Calculated properties

## Ca5H5BrCl9 (space group P1), middle pair
HISS+SOC results
remark: doubtful: it includes the strain energy of another functional's geometry
defect–defect interaction energy (negative if attractive): -0.001 eV

## Cd2Al7GeAs8S2 (space group #160), intermediate pair
MACE-MPA-0 (machine-learned potential) results
remark: doubtful: a label or description may not fit the structure that was computed
defect–defect interaction energy (negative if attractive): 0.346 eV

## NbSi7N8O4 (space group #1), intermediate pair
HISS results
remark: doubtful: it includes the strain energy of another functional's geometry
defect–defect interaction energy (negative if attractive): -0.388 eV

## Ir7SbSi10 (space group #8), closely spaced impurity pair
SCAN+rVV10 results
remark: doubtful: it includes the strain energy of another functional's geometry
defect–defect interaction energy (negative if attractive): -0.266 eV

## La3Y6In9Bi2Te16 (space group #1), two widely spaced dopants
hybrid DFT (HSE06) results
remark: doubtful: it includes the strain energy of another functional's geometry
defect–defect interaction energy (negative if attractive): 0.057 eV

## Co25Pb2 (space group #139), intermediate pair
hybrid DFT (HSE06) results
remark: doubtful: it includes the strain energy of another functional's geometry
defect–defect interaction energy (negative if attractive): -0.742 eV

## Hf2Pd2Te7Cl (space group Cm), far pair
MS-PBEl results
remark: doubtful: it includes the strain energy of another functional's geometry
defect–defect interaction energy (negative if attractive): -0.788 eV

## Ru8PtRh3 (space group #1), closely spaced impurity pair
TM results
remark: doubtful: it includes the strain energy of another functional's geometry
defect–defect interaction energy (negative if attractive): -0.024 eV